Computed values

Crystal & Symmetry & Case & Method & Remark & Result \\
\hline
amorphous InGaZnO₄ with an O vacancy, quenched at a rate of 270 K/ps & - & sample #8, 168 atoms & DD-PBE0 & a learned potential made the glass; not checked against measurements; corrected for the glass's own relaxation & trap depth below E_C of the (+2/0) level, with the energetically preferred site taken for each charge 0.35 eV \\
the aqueous cleavage of the Si-Si bond of Si(SiH3)2(OH)-SiH3 (a cluster model of silicon) by HF & - & 2 further explicit waters, etchant at 1 mol/L, associative path & r2SCAN-D4/SMD//B3LYP-D4 & this method missed its lab check & activation free energy at 25 °C (largest rise from the reactants or any earlier minimum) 102.8 kJ mol⁻¹; base-10 logarithm of the per-bond Eyring rate in s⁻¹ at 25 °C and an etchant concentration of 1 mol L⁻¹ -5.2 \\
amorphous InZnO_x (In/Zn = 1/5) & - & O atom (bonded to 4 Zn; 2.89 Å from the defect) at interstitial H (charge +1; as a hydroxyl; nearest metals Zn at 2.4 Å, Zn at 2.5 Å, Zn at 2.5 Å, Zn at 2.6 Å and Zn at 2.7 Å) & HSE06 on r2SCAN geometries & such values missed their lab check; a learned potential made the glass; includes a lasting rearrangement of the glass & ¹⁷O quadrupole coupling C_Q (eQV_zz/h) -2.24 MHz \\
monoclinic HfO₂ & - & oxygen-site arsenic, on O bonded to 3 Hf at 2.08 Å on average, magnetization 0 μB per cell at charge +5 and 1 μB per cell at charge +4, not the lowest-energy form at charge +4 & HISS & it has rearranged away from the named sites; one charge is never the lowest (negative U); such values missed their lab check & E_em^vert (e⁻ capture, initial q = +5) 1.98 eV; optical ionization energy (vertical) for electron detrapping from charge +4 5.72 eV \\
O-vacancy defect near the interface of an amorphous HfO₂ film on amorphous In₃GaZn₂O₈ & - & at a depth of 3.4 Å in amorphous HfO₂ from interface 1, 3-fold coordinated by Hf & TASK & one site in one model; shallow levels aren't counted; the defect moves or rebonds away from this site; a lower structure may be missing & Fermi-level-independent charge state in the band gap of amorphous In₃GaZn₂O₈ 2 e \\
polar orthorhombic (Pca21) HfO2 with Sn on 12.5% of the cation sites & - & stress-free, one quasi-random Hf28Sn4O64 cell, uniform polarization reversal with the polar and spacer layers swapping roles & HSE06 on r2SCAN+rVV10 geometries & - & calculated E_gap (at the transition state) 5.9 eV \\
the reaction O2* → 2 O* on Rh(111) precovered with 11.9 O per nm² & - & 1.01 nm² cell & harmonic transition-state theory on r2SCAN+rVV10//rev-vdW-DF2 & the same calculation in rev-vdW-DF2 missed its lab check on clean surfaces' barriers; the slab's lower magnetic state isn't used & log₁₀ of the forward rate constant k_f (s⁻¹) at 200 °C 7.9; log₁₀ of the forward rate constant k_f (s⁻¹) at 300 °C 8.8; log₁₀ of the forward rate constant k_f (s⁻¹) at 400 °C 9.4; log10(k_rev/s⁻¹) at 300 °C, per site at unit coverages -6.4 \\
NbC & Fm-3m & Mo migration by the vacancy mechanism, on Nb's site, paired with a vacancy of Nb & DFT (r2SCAN) & - & molybdenum Bader net charge in the minimum-energy state 1.42 e; μ(Mo) in the lowest-energy state 0.0 μ_B; ΔV_rel (ground state) -4.6 Å^3; minimum Mo-C distance in the ground state 2.15 Å \\
AuAl₂ & Fm3̄m & bound F–vacancy pair, with the vacancy on the Au site,, F coordinated by 2 Al, vacancy formation energy included, F from HF releasing H₂, removed Au referenced to elemental Au & PBEsol on rescaled r2SCAN geometries & not checked against measurements & E_sol (no ZPE) 2.21 eV; solution energy E_sol with r²SCAN ZPE 2.15 eV \\
c-Si & - & vacancy-lithium pair (V_Si–Liᵢ), charge +1, spin 1, about Cs symmetry, nucleus: Si with 4 Si at 2.35 to 2.36 Å, 3.65 Å from the atom with the most spin, mean of 2 alike & PBEsol on HSE06 geometries & the isotropic part lacks core polarization & Si-29 contact hyperfine constant -6.28 MHz; anisotropic ²⁹Si hyperfine constant b (A∥ = a + 2b) -1.93 MHz \\
Cu3 supported on trimethylsilylated α-cristobalite SiO₂(101) with OSiMe3 and OH surface densities of 2.4 and 2.4 nm⁻², respectively & - & lowest-energy structure found, unreacted with the surface & r2SCAN+rVV10 & this method missed its lab check; may include a change of the surface itself; an atom lies within the surface & energy per atom above the bulk-metal reference 2.19 eV; E_b/n relative to isolated gas-phase atoms (positive = bound) 1.95 eV \\
CH₃NH₂* dissociation into CH₃* + NH₂* on the nitrogen-terminated (101̄1) surface of ε-TaN & - & - & r2SCAN+rVV10//rev-vdW-DF2 & the same calculation in rev-vdW-DF2 missed its lab check & reaction barrier measured from the adsorbed reactant 1.72 eV; E_a,app (from the gas-phase reactant) -0.32 eV \\
gaseous HfF(NMe2)3 & - & name: tris(dimethylamido)fluorohafnium & PBE0-D3(BJ)//ωB97X-D3(BJ) & not checked against measurements; the ion is at best metastable & adiabatic EA -0.56 eV; vertical detachment energy of the anion 0.72 eV \\
aqueous species CeF₇³⁻ & - & capped octahedral, singlet & B3LYP-D4/C-PCM with no outer waters & - & largest harmonic wavenumber 441 cm⁻¹ \\
atomic H on Zn-precovered Ir(111) (15.5 Zn/nm²) & - & 1.03 nm² of surface per periodic cell & rev-vdW-DF2 & - & shortest H–Zn bond length between adsorbate and surface 1.89 Å \\
gas-phase electron-impact dissociative ionization AlCl₂(PH₃) + e⁻ → Cl⁺ + AlCl(PH₃) + 2e⁻ & - & - & CCSD(T)//ωB97X-D3(BJ) & not checked against measurements & 0 K thermochemical limit for the reaction 16.30 eV \\
rock salt Zn0.67Mg0.33O with uncompensated vacancies on 2.08% of the O sites & - & zero pressure, one Zn₃₂Mg₁₆O₄₇ SQS & r2SCAN+rVV10 & - & cell volume normalised by the number of cation sites 18.95 Å^3 \\
Si₃₂P₄O₇₄ model of phosphosilicate glass with one phosphorus atom per eight silicon atoms & - & one NH3 molecule, diffusion bottleneck of a single cell, ring with 8 Si, 1 P and 9 O, center 1.62 Å from the nearest atom of the guest-free host, shortest contact d(N–Si) = 1.88 Å & r2SCAN+rVV10 & not checked against measurements; the glass is a bond-switching model; a lower path may be missing & energy barrier for permeation from the gas phase to the highest saddle point on the most favourable path through the glass 0.34 eV; E_a for diffusion (highest transition state on the easiest route through the glass vs. the most stable site) 1.08 eV; zero-point energy correction to the permeation barrier 0.17 eV \\
β-Si₃N₄(0001) with surface densities of 6.0 nm⁻² for NH₂ and 6.0 nm⁻² for NH & - & band of the N-H stretch of hydrogen-bonded NH bonded to Hf and Si (one mode per cell) at the reacting site after the step N-H* + HfCp(NMe2)3 → N-Hf(C5H5)(NMe2)2* + HNMe2, cell covering 1.5 square nanometres & r2SCAN+rVV10 & such values missed their lab check in r2SCAN+rVV10; the product may have lower forms; rough for a hydrogen-bonded group & band position with Morse anharmonic correction 3164 cm⁻¹ \\
bare W(110) surface & - & reaction MoO2Cl2 → MoO2Cl* + Cl* at a full inhibitor layer of butylphosphonic acid (bound by BuPO3H2 → PC4H10O3* + ½ H2; 5.4 per nm²), less one molecule per cell,, lateral cell area 1.48 nm², under 10 Pa of gas & transition-state theory on r2SCAN+rVV10 & not checked against measurements; from a constrained structure, not a true saddle; the adsorbed precursor is ionized, so this holds only at about one per cell; the inhibitors move aside, over an unknown barrier; the reference layer relaxed to a lower form; the top may be a constrained point on the way into the layer; with estimated vibrations & log10 of the first-order pre-exponential factor for reaction of the adsorbed species in s⁻¹ at 400 °C 12.2; base-10 logarithm of the unimolecular rate constant from the adsorbed state in s⁻¹ at 400 °C 5.9 \\
beta-Ga₂O₃ & C2/m & sulfur-hydrogen pair (S_O–Hᵢ), charge +1, at a 3-fold site of O, C1 symmetry, atom: the defect's H, with 1 O as neighbours & DFT (r2SCAN) & the structure may be metastable in r2SCAN & H...O separation to the closest acceptor toward which the O-H bond is directed 2.44 Å; D···A distance (O–H···O, nearest acceptor faced by the bond) 3.12 Å; ∠O–H···O (nearest acceptor faced by O–H) 126 deg \\
AlH₂(N(CH₃)₂)(a) → AlH(N(CH₃)₂)(a) + H(a) on molybdenum(110) & - & - & harmonic transition-state theory on optB88-vdW//rev-vdW-DF2 & the same calculation in rev-vdW-DF2 missed its lab check on barriers; a bond is so stretched that an adsorbate may be little more than its pieces & log10(k_rev/s⁻¹) at 300 °C, per site at unit coverages 10.5 \\
SiC* → C* + Si* on Ru(101̄5) & - & - & r2SCAN+rVV10//rev-vdW-DF2 & the same calculation in rev-vdW-DF2 missed its lab check & reaction barrier measured from the adsorbed reactant 0.14 eV \\
Zr2Ni3Si4 & Cmce & r2SCAN structure, axes a < c < b & DFT-PBEsol & - & G/A (ballistic) across (001) 0.376 ×10¹⁵ S/m²; G/A (ballistic) across (100) 0.436 ×10¹⁵ S/m²; G/A (ballistic) across (010) 0.251 ×10¹⁵ S/m²; G/A (ballistic) across (110) 0.426 ×10¹⁵ S/m²; G/A (ballistic) across (101) 0.417 ×10¹⁵ S/m²; G/A (ballistic) across (011) 0.360 ×10¹⁵ S/m² \\